Q: What does r2SCAN give for an In atom (bonded to 5 O; 3.40 Å from the defect) at interstitial H (charge -1; as H on metal; nearest metals Zn at 1.6 Å, Ga at 2.0 Å, Zn at 2.2 Å, Zn at 2.8 Å and Ga at 2.9 Å) in amorphous InGaZnO4 cooled from the melt at 3 K/ps (remark: such values missed their lab check, which had only other elements; a learned potential made the glass; usually not the lowest form at this charge)?
A: The quadrupole coupling C_Q of ¹¹⁵In is -269 MHz and the field-gradient asymmetry η is 0.82.

Q: What does transition-state theory on HSE06-D3(BJ)//r2SCAN+rVV10 give for the reaction N-H* + Ru(EtCp)(NC4H4) → N-Ru(EtCp)* + pyrrole (Ru(EtCp)(NC4H4) = (ethylcyclopentadienyl)(pyrrolyl)ruthenium) on NH2/NH3-terminated AlN(0001), with NH2 on 3/4 and NH3 on 1/4 of the topmost Al atoms (1.00 nm² cell, gas at 10 Pa) (remark: r2SCAN+rVV10 missed its lab check on sticking probabilities; a higher saddle may lie on the way; other bonds change too; the polar slab has an unscreened field)?
A: The Arrhenius activation energy of the reaction from the adsorbed state (250 °C) is 2.35 eV, the log10 of the rate constant of the reaction from the adsorbed state in s⁻¹ (250 °C) is -9.0, the log10 of the reverse rate constant in s⁻¹ (250 °C) is 5.9 and the log10 of the reaction probability per collision (250 °C) is -19.6.

Q: What does r2SCAN+rVV10 give for SiH3(NMe2) adsorbed on bare monoclinic HfO2(001) (coverage 0.95 per nm², intact) (remark: the surface is metastable, as it has a lower form; at best metastable, as a reacted form is lower in r2SCAN+rVV10; a bond of the surface opens)?
A: The deformation energy of the surface is 1.30 eV, the deformation energy of the adsorbate is 2.28 eV, the interaction energy of the deformed adsorbate and surface is -5.70 eV and the nonlocal dispersion term of the adsorption energy is -0.39 eV.

Task: estimate the rev-vdW-DF2//r2SCAN+rVV10 result for the reaction HfBr3* + F* + SiBr4(g) → HfBr4* + SiFBr3(g) at a top Hf atom (originally bonded to 6 F) on non-crystalline HfF4 (1.39 nm² cell) (remark: not checked against measurements; a state may be metastable; one site of one small amorphous model).
Answer: reaction energy of the ligand's uptake 0.35 eV

Task: estimate the r2SCAN result for Ti impurity at the (11-24) symmetric tilt boundary with [1-100] tilt axis in hexagonal close-packed Ru (most stable interstitial site, one solute atom per 0.65 nm²) (remark: this method missed its lab check).
Answer: segregation energy from a substitutional site in bulk Ru (negative if bound) 0.89 eV

Task: estimate the ωB97M-V//ωB97X-D3(BJ) result for gaseous InMeBr (name: bromo(methyl)indium).
Answer: In 5s share of the extra electron's orbital in the relaxed anion 33 %, In 5p share of the extra electron's orbital in the relaxed anion 25 %, C 2p share of the extra electron's orbital in the relaxed anion 23 %, Br 4p share of the extra electron's orbital in the relaxed anion 8 %, share of the extra electron's orbital in the relaxed anion that lies outside the free atoms' occupied shells 5 % and root-mean-square radius of the extra electron's orbital in the relaxed anion 2.2 Å

Task: estimate the a collision-limit estimate on ωB97M(2)//PBE0-D3(BJ) result for the gas-phase reaction TaCl2(OiPr)3 → TaCl(OiPr)3 + Cl (remark: not checked against measurements).
Answer: log10 of an upper bound on the high-pressure rate constant in s⁻¹ (200 °C) -31.4, log10 of an upper bound on the high-pressure rate constant in s⁻¹ (300 °C) -22.9 and log10 of an upper bound on the high-pressure rate constant in s⁻¹ (400 °C) -16.9

Q: What does transition-state theory on HSE06-D3(BJ)//r2SCAN+rVV10 give for HCOOH adsorbed on OH-terminated amorphous SiO2 (4.1 OH nm⁻²) (1.45 nm² cell) (remark: not checked against measurements; one patch of a glass that a learned potential made; the slab has a lower form)?
A: The Arrhenius activation energy of molecular desorption (250 °C) is 0.79 eV, the log10 of the rate constant of molecular desorption in s⁻¹ (150 °C) is 7.8, the log10 of the rate constant of molecular desorption in s⁻¹ (250 °C) is 9.7, the log10 of the rate constant of molecular desorption in s⁻¹ (350 °C) is 10.9 and the log10 of the rate constant of molecular desorption in s⁻¹ (450 °C) is 11.7.

Task: estimate the r2SCAN result for an O atom (bonded to 2 In and 1 Ga; to 3 In and 1 Ga without the defect; 2.47 Å from the defect) at an O vacancy (charge +2; the missing O was bonded to 2 In and 1 Zn; nearest metals In at 2.5 Å, In at 2.5 Å, Zn at 2.6 Å, Ga at 2.7 Å and Ga at 3.4 Å) in amorphous In-Ga-Zn oxide (In:Ga:Zn = 2:1:1) (remark: such values missed their lab check; a learned potential made the glass).
Answer: quadrupole coupling C_Q of ¹⁷O 4.43 MHz and field-gradient asymmetry η 0.29

Task: estimate the LAK result for interstitial F in a stack of amorphous SiO2 between Mo(110) electrodes with 1.8 more O per nm² (5.7 Å from the electrode's outer plane at interface 1, in the amorphous SiO2, 8.9×10¹³ per cm²) (remark: one site in one model).
Answer: number of Bader electrons that the electrode gains from the defect -0.53 and Bader charge of the F atom -0.87 e

Task: estimate the RPBE on r2SCAN+rVV10 geometries result for a RuAl(001)/PbTiO3(001)/RuAl(001) capacitor (P4mm film, Ru-terminated electrodes) under short-circuit boundary conditions (17 cation planes thick, ending in PbO, CsCl-type RuAl strained to fit the film, abrupt single-domain model) (remark: not checked against measurements; the electrode is strained by up to 8.0%).
Answer: out-of-plane electric field in the film (negative if it opposes the polarization) 0.4 MV/cm

Q: What does scalar-relativistic LDA give for the Br–Br pair (neutral atoms, isolated) (lowest electronic state found, relative to the separate atoms) (remark: not checked against measurements)?
A: The interaction energy (0.7 Å apart) is 609.8 eV, the interaction energy (0.8 Å apart) is 364.9 eV, the interaction energy (0.9 Å apart) is 231.0 eV, the interaction energy (1 Å apart) is 150.8 eV, the interaction energy (1.1 Å apart) is 99.25 eV and the interaction energy (1.2 Å apart) is 64.71 eV.

Task: estimate the PBEsol ΔSCF on r2SCAN+rVV10 geometries result for a surface Ru atom (bonded to 6 Al and 4 Ru, and to N of the adsorbate; 0.1 Å above the adsorbate-free surface's top heavy atom; one of 2 alike) beside adsorbed atomic N on clean RuAl(110) (coverage 1.00 per nm²) (remark: its lab check passed, but had no case like this; its calibration, in a metal, may not carry over).
Answer: core-level Ru 3d5/2 binding energy (from the Fermi level, calibrated to one measured line) 279.36 eV

Task: estimate the HSE06 (relaxed in HSE06) + transition-state theory with r2SCAN prefactors result for H_i in a-In-Ga-Zn-O (In:Ga:Zn = 2:2:1) (168-atom sample no. 4) (remark: a learned potential made the glass; the activation energy is too high, to judge by measurements).
Answer: log10 of the defect's diffusivity in cm²/s (at 100 °C, Fermi level at the conduction band minimum, with trapping at charge -1) -18.7, log10 of the defect's diffusivity in cm²/s (at 200 °C, Fermi level at the conduction band minimum, with trapping at charge -1) -15.3, log10 of the defect's diffusivity in cm²/s (at 300 °C, Fermi level at the conduction band minimum, with trapping at charge -1) -13.1 and log10 of the defect's diffusivity in cm²/s (at 400 °C, Fermi level at the conduction band minimum, with trapping at charge -1) -11.5

Task: estimate the RPBE result for HF adsorbed on the clean Mo(110) surface (coverage 0.89 per nm², intact) (remark: the same calculation in r2SCAN+rVV10 missed its lab check; at best metastable, as a reacted form is lower in r2SCAN+rVV10).
Answer: adsorption energy (negative if bound) -0.11 eV

Q: What does HSE06 + Boltzmann transport with a constant mean free path give for MgNi2Sn intermetallic (Fm-3m) (r2SCAN structure) (remark: the same calculation in r2SCAN missed its lab check)?
A: The apparent carrier density from the size of the mean Hall coefficient at 295 K is 9.87 ×10²² cm⁻³ and the Hall mobility at 295 K per nm of mean free path is 0.772 cm²/(V s).